crystal, functional, remark, result
amorphous Si0.5Y0.4Li0.1O1.65, r2SCAN+rVV10, a learned potential made the glass, mass density ρ_m 3.605 g/cm3; modulus of elasticity in tension 83.2 GPa; average cation coordination number 4.91; mean bond distance 2.002 angstrom; energy of formation from the elements -3.31 eV per atom
amorphous Zr0.36Al0.26La0.26Ti0.12O1.74, r2SCAN+rVV10, a learned potential made the glass, mass density ρ_m 5.037 g/cm3; modulus of elasticity in tension 107 GPa; average cation coordination number 6.02; mean bond distance 2.174 angstrom; energy of formation from the elements -3.55 eV per atom
amorphous Al0.56Ca0.25B0.19O1.38, r2SCAN with HSE06's shift, a learned potential made the glass, theoretical optical gap E_opt from Tauc extrapolation 5.89 eV; optical constant n at 633 nm 1.638
amorphous Si86Ti9Y5 oxynitride with 31% N, HSE06 hybrid DFT, a learned potential made the glass, theoretical bandgap with tail states 3.16 eV
amorphous Si63B24Al13 oxynitride with 63% N, r2SCAN+rVV10, a learned potential made the glass, mass density ρ_m 2.698 g/cm3; modulus of elasticity in tension 168 GPa; average cation coordination number 3.81; mean bond distance 1.679 angstrom; energy of formation from the elements -1.65 eV per atom
amorphous Al0.5Ta0.32Hf0.18O1.91, r2SCAN meta-GGA, a learned potential made the glass, dielectric constant κ (static) 13.4
Zr0.7Al0.22Si0.08 glass, r2SCAN meta-GGA, a learned potential made the glass, mass density ρ_m 5.710 g/cm3; average number of nearest neighbors per atom 12.1; mean bond distance 3.093 angstrom; energy of formation from the elements -0.262 eV per atom
amorphous B0.47Al0.33Si0.2O1.6, r2SCAN meta-GGA, a learned potential made the glass, dielectric constant κ (static) 4.65
amorphous Te0.51Ge0.49, r2SCAN meta-GGA, a learned potential made the glass, dielectric constant κ (static) 29.0
amorphous As31Te69, a learned potential, -, ρ_mass 5.540 g/cm3; number density of atoms 29.99 atoms/nm³; average number of nearest neighbors per atom 2.572
"amorphous hafnium aluminum oxynitride (Al/(Hf+Al) = 0.43, N/(N+O) = 0.22)", r2SCAN meta-GGA, a learned potential made the glass, dielectric constant κ (static) 16.9
amorphous Ti42Ta40Si11Ba7 oxide, r2SCAN meta-GGA, a learned potential made the glass, dielectric constant κ (static) 18.3
amorphous Si60N40 at 2.604 g/cm³, r2SCAN+rVV10, a learned potential made the glass, modulus of elasticity in tension 180 GPa; average number of nearest neighbors per atom 3.58; mean bond distance 1.958 angstrom; energy of formation from the elements -0.618 eV per atom; pressure P -3.0 GPa
amorphous Ge0.37Te0.27Se0.25As0.11, r2SCAN+rVV10, a learned potential made the glass, mass density ρ_m 5.004 g/cm3; modulus of elasticity in tension 23.8 GPa; average number of nearest neighbors per atom 2.83; mean bond distance 2.546 angstrom; energy of formation from the elements -0.0253 eV per atom
amorphous InZnSnOx (In:Zn:Sn = 43:36:21), r2SCAN with HSE06's shift, a learned potential made the glass, optical constant n at 633 nm 2.104
amorphous Ti0.58Zn0.27Ta0.15O1.8, r2SCAN with HSE06's shift, a learned potential made the glass, theoretical optical gap E_opt from Tauc extrapolation 4.16 eV; optical constant n at 633 nm 2.262
amorphous Ni0.59N0.31W0.1, r2SCAN meta-GGA, a learned potential made the glass, mass density ρ_m 8.694 g/cm3; average number of nearest neighbors per atom 8.96; mean bond distance 2.373 angstrom; energy of formation from the elements 0.0855 eV per atom
amorphous GaZnInOx (Ga:Zn:In = 39:35:26), r2SCAN meta-GGA, a learned potential made the glass, dielectric constant κ (static) 13.2
amorphous Sn0.79Al0.13Ge0.08O1.94, r2SCAN with HSE06's shift, a learned potential made the glass, theoretical optical gap E_opt from Tauc extrapolation 2.49 eV; optical constant n at 633 nm 2.023
amorphous lanthanum oxynitride (N/(N+O) = 0.21), r2SCAN meta-GGA, a learned potential made the glass, dielectric constant κ (static) 26.7
amorphous Ga11Ge8Te81, HSE06 hybrid DFT, a learned potential made the glass, theoretical band gap excluding tail states 1.20 eV
amorphous Ge15S40Te29Se16, r2SCAN with HSE06's shift, a learned potential made the glass, optical constant n at 1550 nm 2.860
amorphous Hf0.62La0.22Zr0.16O1.89, r2SCAN with HSE06's shift, a learned potential made the glass, theoretical optical gap E_opt from Tauc extrapolation 5.40 eV; optical constant n at 633 nm 2.083
"amorphous silicon-hydrogen (67 at.% Si and 33 at.% H, ρ = 1.836 g/cm³)", r2SCAN+rVV10, a learned potential made the glass, modulus of elasticity in tension 57.8 GPa; average number of nearest neighbors per atom 3.99; mean bond distance 2.356 angstrom; energy of formation from the elements 0.184 eV per atom; pressure P -0.27 GPa